First-principles data

When H interstitial at the perfect screw (0°) dislocation in cubic Ge (Fd3̄m, no. 227) (Burgers vector 1/2⟨110⟩, line along ⟨110⟩, core structure: glide set, reconstructed with a double period, one defect per 16.1 Å of line) is calculated with r²SCAN, the d_min(H–X) in bulk, X = any neighboring atom, charge state +1 is 1.66 Å and the Löwdin charge of H in the bulk, charge state +1 is -0.07 e.
When an interstitial hydrogen atom at a ⟨100⟩-type edge dislocation in cubic W (Im3̄m, no. 229) (b = ⟨100⟩, line direction ⟨011⟩, slip plane (011), defect spacing of 8.9 Å along the line) is calculated with GGA-PBEsol, the bulk value of the shortest H bond length is 1.83 Å and the Löwdin partial charge of H in bulk material is -0.12 e.
When interstitial hydrogen at the basal 90° Shockley partial with an carbon core in hexagonal SiC (P6₃mc, no. 186) (4H polytype, Burgers vector 1/3⟨1-100⟩, line along ⟨11-20⟩, glide plane (0001), core structure: glide set, with the single-period reconstruction, one defect per 12.3 Å of line) is calculated with r²SCAN, the d_min(H–X) in bulk, X = any neighboring atom, charge state +1 is 1.11 Å and the Löwdin charge of H in the bulk, charge state +1 is 0.27 e.
When H interstitial at the 1/2⟨111⟩ edge dislocation in cubic Mo (Im3̄m, no. 229) (b = 1/2⟨111⟩, line direction ⟨112⟩, slip plane (110), defect spacing of 7.7 Å along the line) is calculated with GGA-PBEsol, the dNN(H) at the dislocation core is 1.98 Å, the Löwdin charge on H at the dislocation core is -0.14 e, the distance r from the core center, most stable site is 1.3 Å and the percentage excess in Voronoi volume at its preferred site in the pristine core is 5.2 %.